Simulation summary

rhombohedral BiRbF4 (R-3m) by DFT (LDA) => c13 40.71 GPa, c33 78.35 GPa, c44 21.96 GPa, isotropic Poisson ratio (VRH) 0.328, polycrystalline longitudinal sound velocity 3.981 km/s, transverse elastic wave velocity in the polycrystal 2.015 km/s